First-principles data

* Ti3O in P312: DFT-PBEsol average DOS within approximately ±0.4 eV of the Fermi level 0.631 states/eV per atom
* HfTi4Al2N7 in R3m: DFT-PBE average DOS within approximately ±0.4 eV of the Fermi level 0.306 states/eV per atom
* Al3Ti2N3O4 in I-4m2, at 8 GPa: DFT-PBEsol average DOS within approximately ±0.4 eV of the Fermi level 0.327 states/eV per atom
* Ca3LaGe8 in P-4m2: DFT-PBE average DOS within approximately ±0.4 eV of the Fermi level 0.344 states/eV per atom
* CuO in P4/nmm: optB88-vdW average DOS within approximately ±0.4 eV of the Fermi level 0.505 states/eV per atom
* Sn3PbGe4Si4 in Cm, +1% strain along [010], no Poisson relaxation: DFT-PBEsol average DOS within approximately ±0.4 eV of the Fermi level 0.068 states/eV per atom, total energy per atom referenced to zero strain 0.820 meV/atom, uniaxial normal stress (compression negative) 1.127 GPa
* VSeS in P-6m2: DFT-r2SCAN average DOS within approximately ±0.4 eV of the Fermi level 0.219 states/eV per atom, spin polarization near the Fermi level -20.31 %, largest on-site spin moment 0.961 μB
* Hf4ZrW3C8 in Cm, ε_biax = +2.4% in the (001) plane: DFT-r2SCAN average DOS within approximately ±0.4 eV of the Fermi level 0.257 states/eV per atom
* Ag2Ni3SbO8 in R-3m: DFT (LDA) average DOS within approximately ±0.4 eV of the Fermi level 0.470 states/eV per atom, spin polarization near the Fermi level 63.29 %, largest on-site spin moment 0.744 μB
* RuCu9Al2 in P-3m1, under 7.5 GPa pressure: DFT (LDA) average DOS within approximately ±0.4 eV of the Fermi level 0.458 states/eV per atom
* NbWS3Te in Pm, ε_biax = +0.5% in the (001) plane: PBE+D3(BJ) (remark: doubtful) average DOS within approximately ±0.4 eV of the Fermi level 0.489 states/eV per atom
* Mn2Fe2PdNi11 in Amm2, ε_biax = +1% in the (100) plane: DFT-PBEsol average DOS within approximately ±0.4 eV of the Fermi level 0.846 states/eV per atom, spin polarization near the Fermi level -23.26 %, largest on-site spin moment 3.307 μB, total energy per atom referenced to zero strain 1.689 meV/atom, half-trace of the in-plane stress tensor (compression negative) 2.480 GPa
* TaVN2 in P-6: DFT-PBEsol average DOS within approximately ±0.4 eV of the Fermi level 0.231 states/eV per atom
* TiNb2TaO8 in Pm, ε_biax = +1.6% in the (010) plane: SCAN average DOS within approximately ±0.4 eV of the Fermi level 0.449 states/eV per atom
* Sc2Pt3Si2 in Pbam, ε_biax = +1.5% in the (010) plane: DFT-PBE average DOS within approximately ±0.4 eV of the Fermi level 0.266 states/eV per atom, total energy per atom referenced to zero strain 6.693 meV/atom, half-trace of the in-plane stress tensor (compression negative) 4.240 GPa
* Ge2SiC in Pmm2: GFN1-xTB (tight binding) average DOS within approximately ±0.4 eV of the Fermi level 0.232 states/eV per atom
* Ta2WCo9 in R3m: DFT-r2SCAN average DOS within approximately ±0.4 eV of the Fermi level 0.819 states/eV per atom
* IrCo2PdSi8 in P4/mmm: DFT (LDA) average DOS within approximately ±0.4 eV of the Fermi level 0.283 states/eV per atom
* W2Re2S4TeSe3 in Pm, under 1.5 GPa pressure: r²SCAN+rVV10 average DOS within approximately ±0.4 eV of the Fermi level 0.368 states/eV per atom
* MnFe2Ni9 in P-3m1, biaxially strained by +1.5% in the (0001) plane, cell otherwise fixed: DFT-PBEsol average DOS within approximately ±0.4 eV of the Fermi level 0.849 states/eV per atom, spin polarization near the Fermi level -37.86 %, largest on-site spin moment 3.239 μB, total energy per atom referenced to zero strain 7.581 meV/atom, half-trace of the in-plane stress tensor (compression negative) 7.192 GPa
* TiNbN2 in C2/m: DFT-PBE average DOS within approximately ±0.4 eV of the Fermi level 0.420 states/eV per atom
* MnB4 in Pnnm, spin polarization neglected: DFT-PBE average DOS within approximately ±0.4 eV of the Fermi level 0.337 states/eV per atom, E − E_FM (FM-initialized reference) 40.26 meV per Mn atom
* δ-MoN in P63mc, +1.2% uniaxial deformation along [0001]: DFT-PBE average DOS within approximately ±0.4 eV of the Fermi level 0.412 states/eV per atom
* TiNb3Al2C2 in P-3m1: DFT-PBE average DOS within approximately ±0.4 eV of the Fermi level 0.377 states/eV per atom